DFT results

[WC] VRuCoSi3 in R3m, +1% biaxial strain in the (0001) plane: computed energy gap = 0.00 eV
[optB86b-vdW] Sn2AsSe in R-3m, no. 166: computed energy gap = 0.00 eV
[DFT-PBEsol] Zn3PdCu4 in Im-3m, no. 229: computed energy gap = 0.00 eV
[HSE12] MnCuAl in P4/nmm, no. 129: computed energy gap = 0.00 eV
[vdW-DF2] chalcopyrite ZnGeP2 in I-42d, no. 122, +1% biaxial strain in the (110) plane: computed energy gap = 0.37 eV; vs measured: unstrained ZnGeP2 (chalcopyrite, I-42d): band gap 2.2 eV (0 K, direct)
[HSE06+D3(BJ)] GaCl in Cmcm, no. 63, +1.6% uniaxial strain along [001] (remark: doubtful: it relaxed to a cell whose proportions differ from the given one's by over 8%): computed energy gap = 1.18 eV
[WC] ordered Ge0.25Si0.75C in P-4m2, no. 115, +1.5% uniaxial strain along [001]: computed energy gap = 1.27 eV
[rVV10] HfSnTe4 in P-1, no. 2 (remark: doubtful: it relaxed to a cell whose proportions differ from the given one's by over 8%): computed energy gap = 0.00 eV
[DFT-PBEsol] ordered In0.6Ga0.4P0.4Sb0.6 in C2, no. 5, -0.8% biaxial strain in the (010) plane (remark: doubtful: the gap is so narrow that the bands may be crossed or inverted): computed energy gap = 0.13 eV
[hybrid DFT (HSE06)] Tl2Ga2AlN5 in R3m, no. 160: computed energy gap = 0.36 eV
[PBEsol+SOC] RbClF in I4/mmm, no. 139, on the lattice of CsClF: computed energy gap = 2.91 eV
[hybrid DFT (HSE06)] MgPd2Ag in P4/mmm, no. 123, on the lattice of MgPd2Zn: computed energy gap = 0.00 eV
[GW (G₀W₀@r2SCAN)] ordered Sn0.25Si0.75 in Pmmn, no. 59, -2.25% biaxial strain in the (010) plane, other dimensions held: computed energy gap = 0.71 eV
[N12-SX] Y2CuPt in Fm-3m, no. 225: computed energy gap = 0.00 eV
[r2SCAN0] HfPtPb in F-43m, no. 216, on the lattice of HfNiPb: computed energy gap = 1.97 eV
[hybrid DFT (HSE06)] BeTe in Cmc21: computed energy gap = 2.92 eV; vs measured: BeTe (zinc blende, F-43m): band gap 2.8 eV (300 K, indirect, optical reflection)